Computed values

Bi2InSbTe6, neutral Sb-on-Bi antisite (site 1 of 2) in a sheet, 20-atom cell by DFT-PBEsol (remark: doubtful) => E_vac − E_VBM 5.26 eV
TaRu2Al (P4/mmm) by PET-OMAD-S (machine-learned potential) => isotropic shear modulus μ (Hill approximation) 125.9 GPa, modulus of elasticity (Hill average) 319.9 GPa, elastic stiffness constant C11 406.7 GPa, elastic stiffness constant C12 156.2 GPa, elastic stiffness constant C13 139.9 GPa, elastic stiffness constant C33 407.5 GPa
monoclinic KO3Cl (P21/m), selenium replacing chlorine, substituted fraction x = 1/8 by DFT-PBEsol => energy of substitution -1.09 eV
SiGe (Cm), (010) surface, H-passivated thin film, t = 6.0 Å by HSEsol => theoretical minimum direct band gap 2.096 eV